Calculated properties

Q: What does DFT-r2SCAN give for AlAuHf (space group F4̄3m) (remark: signs depend on the cell's orientation)?
A: The nonlinear optical coefficient d14 is -206 pm/V.

Q: What does HSE06 with spin–orbit coupling give for electrons in Ba4ZrO6 (space group R-3c) (remark: The electrons are so heavy that they may hop rather than move in bands, which the calculation assumes)?
A: The max. power factor/τ (T = 300 K) is 13 ×10¹⁰ W/(m K² s), the max. power factor/τ (T = 600 K) is 18 ×10¹⁰ W/(m K² s) and the max. power factor/τ (T = 900 K) is 21 ×10¹⁰ W/(m K² s).